Task: estimate the r2SCAN meta-GGA result for the (111) facet of LiCa4B3N6 (space group Im-3m, no. 229) (remark: perhaps lowered by a distortion).
Answer: surface formation energy 1.41 J m⁻²

Q: What does r2SCAN meta-GGA give for the (110) facet of HP3-silicon disulfide?
A: The surface formation energy is 0.67 J m⁻².

Task: estimate the r2SCAN meta-GGA result for the (30-1) facet of Ca5Cu2 (space group C2/c, no. 15).
Answer: surface formation energy 0.61 J m⁻²

Q: What does r2SCAN meta-GGA give for the (103) facet of MnFe2Co3 (space group P4/mmm, no. 123)?
A: The surface formation energy is 2.68 J m⁻².

Q: What does r2SCAN meta-GGA give for the (011) facet of SrLa2WO7 (space group P2_1/c, no. 14)?
A: The surface formation energy is 0.87 J m⁻².

Q: What does r2SCAN meta-GGA give for the (100) facet of Ti4Zn2O (space group Fd-3m, no. 227)?
A: The surface formation energy is 1.86 J m⁻².

Q: What does r2SCAN meta-GGA give for the (11-22) facet of beta-niobium subcarbide (space group P-31m, no. 162)?
A: The surface formation energy is 2.92 J m⁻².

Task: estimate the r2SCAN meta-GGA result for the (001) facet of inverse spinel zinc orthostannate (space group P4_122, no. 91).
Answer: surface formation energy 1.22 J m⁻²